Ir₃Te₂Se₆ [R-3, no. 148] by r²SCAN => formation energy -0.30 eV/atom
C7H6CuN4 [Cmcm] by r²SCAN+rVV10 => nearest neighbours (C–H) 1.08 Å, nearest neighbours (C–N) 1.34 Å, nearest neighbours (C–C) 1.39 Å, nearest neighbours (Cu–N) 1.96 Å
CrFe₂Ni₉ [P4/mmm, no. 123] by r²SCAN => formation energy -0.08 eV/atom
CaPdPt₃B [P6/mmm, no. 191] by r²SCAN => electrons per atom (filled shells, Pd 4d) 9.5, band centre from the Fermi level (filled shells, Pd 4d) -2.26 eV, electrons per atom (filled shells, Pt 5d) 9.0, band centre from the Fermi level (filled shells, Pt 5d) -3.60 eV, electrons per atom (filled shells, B 2p) 2.5, band centre from the Fermi level (filled shells, B 2p) -5.40 eV
Zr₂CrFe₃ [P6₃/mmc, no. 194] by r²SCAN => mean Bader basin volume (Zr) 14.7 Å³, mean Bader basin volume (Cr) 14.3 Å³, mean Bader basin volume (Fe) 15.5 Å³
Fe2Zn [I41/amd] by r²SCAN => permittivity at 633 nm (ε1) -8.5, permittivity at 633 nm (ε2) 21
La₂Ni₄IrGe₃ [P-4m2, no. 115] by r²SCAN => volume 17.1 Å³/atom
Ba₂YCu₂CoO₇ [Pmmm, no. 47] by r²SCAN+U => bulk over shear modulus 1.93, longitudinal sound speed 5.68 km/s, transverse sound speed 3.14 km/s, mean sound speed 3.50 km/s, Debye temperature 439 K, minimum lattice thermal conductivity 1.2 W/(m K)
SnNS [P2₁/c, no. 14] by r²SCAN+rVV10 => elastic constant (C11) 15.8 GPa, elastic constant (C12) 1.2 GPa, elastic constant (C13) 5.4 GPa, elastic constant (C22) 48.0 GPa, elastic constant (C23) 23.2 GPa, elastic constant (C33) 50.8 GPa
Mg₃AgAu₂ [P-3m1, no. 164] by r²SCAN => elastic constant (C11) 145 GPa, elastic constant (C12) 61.3 GPa, elastic constant (C13) 46.1 GPa, elastic constant (C33) 162 GPa, elastic constant (C44) 26.9 GPa, elastic constant (C14) -19.2 GPa
LiInSn₂Cl₆ [R3, no. 146] by r²SCAN+SOC => valence spin splitting 0.00 meV, valence spin splitting coefficient α 0.08 eV Å, conduction spin splitting 300 meV, conduction spin splitting coefficient α 1.1 eV Å
LaMnO4 [I41/amd] by r²SCAN+U => mean Bader charge (La) 2.25 e, mean Bader charge (Mn) 2.00 e, mean Bader charge (O) -1.06 e